Within mBJ, ordered NaTa₀.₅Nb₀.₅O₃ (space group #38) (remark: doubtful) is found to have a hole mass (harmonic mean over directions) of 6.830 m_e.

GaAl₂P₃ (space group #21) was studied in LDA, where its hole mass (harmonic mean over directions) equals 0.288 m_e.